{"compound": "Nb₃Sb₂Te₅", "space_group": "No. 217", "method": "r2SCAN", "formation energy E_f of the most favorable swap defect between two different elements [eV]": -0.05}